r²SCAN predicts that an O vacancy with added NH near the interface of SiO2 on Si(001) (model 2) (0.8 Å into the Si from interface 1) (remark: one site in one model; not checked against measurements) has a passivation reaction energy (negative if exothermic) exchanging atoms with N2 molecules and H2 molecules (Fermi level at mid-gap of Si) of -1.59 eV and a passivation reaction energy (negative if exothermic) from NH3, releasing H2 (Fermi level at mid-gap of Si) of -0.60 eV. r²SCAN predicts that an O vacancy with added NH near the interface of amorphous SiO2 on amorphous InGaZnO4 (2.2 Å into the amorphous InGaZnO4 from interface 1) (remark: one site in one model; a lower structure may be missing; not checked against measurements) has a passivation reaction energy (negative if exothermic) exchanging atoms with N2 molecules and H2 molecules (Fermi level at mid-gap of amorphous InGaZnO4) of 0.28 eV and a passivation reaction energy (negative if exothermic) from NH3, releasing H2 (Fermi level at mid-gap of amorphous InGaZnO4) of 1.27 eV. r²SCAN predicts that an O vacancy with added NH near the interface of SiO2 on Si0.75Ge0.25(001) strained to Si (within Si₀.₇₅Ge₀.₂₅, 0.3 Å from interface no. 1) (remark: one site in one model; not checked against measurements) has a passivation reaction energy (negative if exothermic) exchanging atoms with N2 molecules and H2 molecules (Fermi level at mid-gap of Si0.75Ge0.25) of -2.71 eV and a passivation reaction energy (negative if exothermic) from NH3, releasing H2 (Fermi level at mid-gap of Si0.75Ge0.25) of -1.72 eV. HSE06 predicts that a near-interface O vacancy with added NH, for a-HfO₂ on a-In₂O₃ (0.6 Å deep in a-In₂O₃, measured from interface 1) (remark: one site in one model; a lower state of another sort isn't counted; a lower structure may be missing; the passivant doesn't stay bonded at the defect; includes a wider rearrangement of the stack; not checked against measurements) has a passivation reaction energy (negative if exothermic) exchanging atoms with N2 molecules and H2 molecules (Fermi level at mid-gap of amorphous In2O3) of -0.83 eV and a passivation reaction energy (negative if exothermic) from NH3, releasing H2 (Fermi level at mid-gap of amorphous In2O3) of 0.28 eV. HSE06 gives an O vacancy with added NH near the interface of HfO2/SiO2 on Si(001) (model 2) (depth 0.0 Å in the Si, upper (001) face against SiO₂, interface 1) (remark: one site in one model; not checked against measurements) a passivation reaction energy (negative if exothermic) exchanging atoms with N2 molecules and H2 molecules (Fermi level at mid-gap of Si) of -2.05 eV and a passivation reaction energy (negative if exothermic) from NH3, releasing H2 (Fermi level at mid-gap of Si) of -0.94 eV. HISS predicts that a Ga dangling bond (backed by three N) with added NH2 near the interface of HfO2 on GaN(0001) (0.7 Å into the GaN from its (0001) gallium-face interface with HfO₂ (interface 1)) (remark: one site in one model; the site was built around H, so may be tight; a lower structure may be missing; the passivant also bonds to other atoms; its depth differs with its charge; not checked against measurements) has a passivation reaction energy (negative if exothermic) exchanging atoms with N2 molecules and H2 molecules (Fermi level at mid-gap of GaN) of -1.72 eV and a passivation reaction energy (negative if exothermic) from NH3, releasing 1/2 H2 (Fermi level at mid-gap of GaN) of -0.49 eV. HSE06 gives an O vacancy with added NH near the interface of SiO2 on relaxed Si0.25Ge0.75(001) (0.0 Å deep in a-SiO₂, measured from interface 1) (remark: one site in one model; not checked against measurements) a passivation reaction energy (negative if exothermic) exchanging atoms with N2 molecules and H2 molecules (Fermi level at mid-gap of Si0.25Ge0.75) of -1.68 eV and a passivation reaction energy (negative if exothermic) from NH3, releasing H2 (Fermi level at mid-gap of Si0.25Ge0.75) of -0.57 eV. HSE06+D3(BJ) gives the oxygen vacancy with added NH near the interface of amorphous SiO₂ on monolayer MoS₂ (1.8 Å deep in a-SiO₂, measured from interface 1) (remark: one site in one model; not checked against measurements) a passivation reaction energy (negative if exothermic) exchanging atoms with N2 molecules and H2 molecules (Fermi level at mid-gap of monolayer MoS2) of -3.49 eV and a passivation reaction energy (negative if exothermic) from NH3, releasing H2 (Fermi level at mid-gap of monolayer MoS2) of -2.37 eV.